DFT results

reconstructed, unterminated β-Si3N4(0001) slab, one impact of a neutral 5 eV H atom, incident along the normal, on a line that passes 1.78 Å from N 0.8 Å below the top and 0.46 Å from Si 1.9 Å below the top, slab at 0 K; r²SCAN molecular dynamics (remark: one trajectory, not a mean); greatest depth of the H (below the host's highest atom, negative above it) 0.92 Å; closest approach of the projectile to any N atom 1.64 Å; closest approach of the projectile to any Si atom 1.11 Å; greatest recoil energy of any of the slab's Si atoms 0.21 eV; greatest recoil energy of any of the slab's N atoms 0.07 eV